- polar o-Hf₀.₇₅Zr₀.₂₅O₂ with 6.25% of the cations replaced by Ge, 0 GPa, one Hf₂₃Zr₇Ge₂O₆₄ quasirandom supercell, spatially uniform +P to −P switching, tetragonal pathway: r2SCAN meta-GGA (remark: not checked against measurements) polarization reversal barrier 34.8 meV per formula unit, energy offset of the reversed-polarization state from the starting state, without dopant migration 8.5 meV per formula unit, spontaneous polarization P_s (half the switched charge along c) 42.1 μC/cm²
- Hf₀.₅Zr₀.₅O₂ (polar orthorhombic Pca2₁) doped with Mg on 6.25% of the cation sublattice and charge-balanced by vacancies on 3.12% of O sites, film orientation (001), biaxial strain -2%, one Hf₁₅Zr₁₅Mg₂O₆₂ SQS, switching path: uniform, via tetragonal: HSE06 on r²SCAN+rVV10 geometries (remark: not checked against measurements) polarization reversal barrier 27.7 meV per formula unit
- wurtzite AlN alloyed with Zn and Ge at 25% and 25% of the cation sites, respectively, zero external stress, single Al₂₄Zn₁₂Ge₁₂N₄₈ SQS cell, concerted ferroelectric switching via layered hexagonal geometry: HSE06 on r²SCAN+rVV10 geometries (remark: not checked against measurements) polarization reversal barrier 376.9 meV per formula unit
- w-ZnO:Be with Be at 8.33% of cation sites, (0001) film, +1% biaxial strain, one Zn₄₄Be₄O₄₈ SQS, lowest-barrier unconstrained switching path found, 48 f.u.: HSE06 on r²SCAN+rVV10 geometries (remark: not checked against measurements) polarization reversal barrier 50.9 meV per formula unit